Simulation summary

| crystal | system | method | remark | result |
|---|---|---|---|---|
| SiO2(101) (α-cristobalite, 4.9 single silanols/nm²) | reaction O-Y(MeCp)2* + H2O → O-Y(MeCp)(OH)* + MeCpH (co-reactant's ligand exchange; following O-H* + Y(MeCp)3 → O-Y(MeCp)2* + MeCpH; the grafted Y is bonded to one O and one OH of the surface), 1.63 nm² surface cell | transition-state theory on rev-vdW-DF2//r²SCAN+rVV10 | r2SCAN+rVV10 missed its lab check on barriers; the products lie above the transition state | log10 of the rate of crossing the barrier in s⁻¹ (from the gas at 1 Torr, per free site, 200 °C) 5.1; log10 of the rate of crossing the barrier in s⁻¹ (from the gas at 1 Torr, per free site, 300 °C) 4.6; log10 of the rate of crossing the barrier in s⁻¹ (from the gas at 1 Torr, per free site, 400 °C) 4.2; log10 of the rate constant of crossing the barrier in s⁻¹ (from the adsorbed state, 100 °C) 4.3; log10 of the rate constant of crossing the barrier in s⁻¹ (from the adsorbed state, 200 °C) 6.0; log10 of the rate constant of crossing the barrier in s⁻¹ (from the adsorbed state, 300 °C) 7.0 |
| NH2/NH-terminated a-Si3N4 (4.3 NH2 nm⁻², 4.3 NH nm⁻²) | etch step (*N)2(*NH)SiF + HF(g) → (*N)(*NH)SiF2 + *NH (HF breaking the Si-N back bond (to *N)), attack on the 1.78 Å bond of the Si with pre-reaction bonds to F (1.61 Å) and N (1.70, 1.78, 1.82 Å), in a cell of 1.16 nm² | transition-state theory on RPBE//r²SCAN+rVV10 | r2SCAN+rVV10 missed its lab check on barriers; a higher saddle may lie on the way; its edge-sharing tetrahedra may be unusually reactive; one patch of a glass that a learned potential made; one site of one small amorphous model; the surface is metastable, as it has a lower form | log10 of the rate of crossing the barrier in s⁻¹ (from the gas at 1 Torr, per free site, 250 °C) -8.5; log10 of the rate of crossing the barrier in s⁻¹ (from the gas at 1 Torr, per free site, 600 °C) -4.2 |
| H-covered Ge(110) with one adatom bound to each topmost Ge | etch step (*Ge)(*GeH)2GeCl + HCl(g) → (*GeH)2GeCl2 + *GeH (HCl breaking the Ge-Ge back bond), 1.36 nm² supercell | transition-state theory on rev-vdW-DF2//r²SCAN+rVV10 | r2SCAN+rVV10 missed its lab check on barriers | log10 of the rate of crossing the barrier in s⁻¹ (from the gas at 1 Torr, per free site, 25 °C) -21.6; log10 of the rate of crossing the barrier in s⁻¹ (from the gas at 1 Torr, per free site, 250 °C) -10.8; log10 of the rate of crossing the barrier in s⁻¹ (from the gas at 1 Torr, per free site, 600 °C) -4.9; log10 of the rate constant of crossing the barrier in s⁻¹ (from the adsorbed state, 25 °C) -16.0; log10 of the rate constant of crossing the barrier in s⁻¹ (from the adsorbed state, 250 °C) -3.9 |
| H-covered Si(110) with one adatom bound to each topmost Si | etch step (*Si)(*SiH)Si(OH)2 + H2O(g) → (*SiH)Si(OH)3 + *SiH (H2O breaking the Si-Si back bond; once the site has reacted with 1 H2O), 1.25 nm² supercell | transition-state theory on HSE06-D3(BJ)//r²SCAN+rVV10 with a CCSD(T) cluster correction | r2SCAN+rVV10 missed its lab check on barriers | log10 of the rate of crossing the barrier in s⁻¹ (from the gas at 1 Torr, per free site, 25 °C) -11.6; log10 of the rate of crossing the barrier in s⁻¹ (from the gas at 1 Torr, per free site, 250 °C) -5.4; log10 of the rate of crossing the barrier in s⁻¹ (from the gas at 1 Torr, per free site, 600 °C) -2.0; log10 of the rate constant of crossing the barrier in s⁻¹ (from the adsorbed state, 25 °C) -7.9; log10 of the rate constant of crossing the barrier in s⁻¹ (from the adsorbed state, 250 °C) 1.0; log10 of the rate constant of crossing the barrier in s⁻¹ (from the adsorbed state, 600 °C) 5.8 |